Formula & System & Theory & Remark & Result \\
\hline
one Sn atom on free-standing single-layer h-BN with an SW (55-77) defect & adsorbed state for incidence from below & r2SCAN+rVV10 & the atom heals the defect & Q$_{B}$(Sn) 0.03 e; atomic moment of tin by Hirshfeld analysis 1.67 Bohr magnetons; total magnetic moment 2 Bohr magnetons; nearest-neighbor Sn–N distance 2.64 Å \\
bare TiN(100) & reaction Ru(EtCp)2 → C14H17Ru* + H* (by C-H scission, on the surface's metal atoms; Ru(EtCp)2 = bis(ethylcyclopentadienyl)ruthenium) at a full inhibitor layer of 1,2,4-triazole (bound by triazole → C2H2N3* + ½ H2; 5.6 per nm²), 1.78 nm² cell & r2SCAN+rVV10 & not checked against measurements; from a constrained structure, not a true saddle & energy of the transition state with respect to the separated reactants 2.79 eV; surface reaction barrier starting from the adsorbed state 3.80 eV; ΔE$_{TS}$ = E$_{TS}$(with inhibitor) − E$_{TS}$(without inhibitor), best site on each surface 2.47 eV \\